With PBEsol, we obtain for Ag (111) in Fm-3m (4.7 Å thick layer) a mean nearest-neighbour distance of 2.864 Å, a distance between the top and bottom atomic planes of the slab of 2.368 Å and a minimum atomic pair distance r_min of 2.864 Å.

With PBE, we obtain for a neutral Sn-on-Zr antisite in ZrSnTe in P4/nmm (24-atom cell, from the pure elements) a formation enthalpy of 2.37 eV.

With PBE, we obtain for Sc5InN6 in C2/m a V/N of 11.7 Å^3/atom.

Calculations on a (100) film of TaW (about 11 Å thick, with Ti for the outermost Ta) with LDA yield a work function of 4.04 eV.

Calculations on a neutral Se vacancy in Mg3Zn3S5Se in P3m1 (48-atom cell) with PBE0 yield a computed maximum bandgap in the neighbourhood of the Fermi energy of 2.891 eV and a computed HOMO-LUMO gap of 2.891 eV.

Calculations on the (100) surface of HfO2 in Pca21 (10.4 Å film) with HSE06@PBE yield a computed E_gap of 5.99 eV. In the lab, HfO2 (phase not stated) shows a band gap of 6.0 eV (gate dielectric).

Calculations on diamond-cubic Ge (110) in Fd-3m (4.1 Å thick hydrogen-passivated film) with AM05 yield a conduction band minimum below the vacuum level of 2.96 eV.

With PBE, we obtain for YAlSc₂In₂N₆ in C2 a me* of 0.50 mₑ.

With PBEsol, we obtain for the (10-10) surface of CoFe in R-3m (5.7 Å film) a computed E_gap of 0.00 eV. Measurements on bulk CoFe (phase not stated) find a band gap of 0 eV (metallic, no gap).

Calculations on L10 NiCu (101) (12.0 Å thick layer) with LDA yield a surface energy of 2.13 J m⁻².

Calculations on wurtzite ZnSe (11-20) in P6₃mc (8.0 Å thick layer) with WC yield a conduction band minimum below the vacuum level of 3.66 eV. Measurements on ZnSe (cubic, F-43m) find an electron affinity of 4.09 eV.

Calculations on Ga₆AsP₂Sb₃ (10-10) in P31m (6.2 Å thick layer) with LDA yield a computed E_gap of 0.42 eV.